- orthorhombic Sr2Ga3 (Fdd2): BEEF-vdW density of states within about 0.4 eV of the Fermi energy 0.543 states/eV per atom
- CoPS (Pmn21), (110) surface, 13.3 Å film: HISS E_vac − E_VBM 5.95 eV
- triclinic MnIr2Ni6 (P-1), (001) facet, thickness t = 10.8 Å: r2SCAN meta-GGA (remark: not the ground state) average distance from each atom to its closest neighbor 2.432 Å, distance between the top and bottom atomic planes of the slab 9.968 Å, shortest interatomic distance 2.371 Å
- cubic Mg4Bi3 (I-43d): DFT-LDA density of states within about 0.4 eV of the Fermi energy 0.498 states/eV per atom
- monoclinic Ca2MoO5 (C2): DFT (PBEsol) θD from the mean sound velocity 395.3 K
- Li2MgZrSe2S2 (P2/m): PET-MAD-S 1.6 (machine-learned potential) K0 50 GPa
- trigonal SrSbAsO6 (P312), neutral H interstitial (H_i), 27-atom supercell: HSE06 hybrid DFT theoretical maximum gap around the Fermi energy 2.890 eV, theoretical ε(lowest unoccupied) − ε(highest occupied) 1.426 eV, total spin moment per cell 1 μB, max. atomic spin moment ms 0.192 μB
- triclinic Pb8Sn2Se5Te5 (P1), S replacing Te (STe) (site 2 of 5), 1/10 substitution: HSE06 hybrid DFT theoretical maximum gap around the Fermi energy 0.549 eV, theoretical ε(lowest unoccupied) − ε(highest occupied) 0.549 eV